DFT results

V3Cr3Si2 (space group R32) was studied in LDA, where its DOS near E_F (about ±0.4 eV) equals 0.622 states/eV per atom.
The (0 1 0) surface plane of W2Nb (space group Fmmm) (t_film = 9.1 Å) was studied in PBE, where its theoretical bandgap equals 0.00 eV.